| crystal | space group | case | functional | remark | result | measured |
|---|---|---|---|---|---|---|
| Cs2FeH4 | No. 139 | - | DFT-r2SCAN | - | maximum atom-resolved spin moment 2.019 μB | - |
| Ti2VSn | No. 131 | - | DFT-r2SCAN | - | atomic volume 17.3 Å³ per atom | - |
| Ag2NiCu2Al5 | No. 8 | - | DFT-PBEsol | - | ΔH_f -0.24 eV/atom | - |
| bismuth selenochloride | No. 11 | - | HSE06+BSE | - | median optical transition energy 3.935 eV | - |
| Ca4Ni4Ga | No. 12 | - | DFT-HSE06 | - | ΔH_f -0.21 eV/atom | - |
| La4PTe2O | No. 10 | - | DFT-PBEsol | - | Debye temperature from elastic wave velocities 271.4 K | - |
| Hf4Ru5Zn | P4/mmm | at 5 GPa | DFT-r2SCAN | - | average DOS within approximately ±0.2 eV of the Fermi level 0.318 states/eV per atom | - |
| cubic germanium selenide | - | - | DFT-HSE06 | doubtful: it includes the strain energy of another functional's geometry | ΔH_f -0.15 eV/atom | GeSe (Pnma): formation enthalpy = -50.3 kJ/mol (298.15 K, fluorine combustion calorimetry) |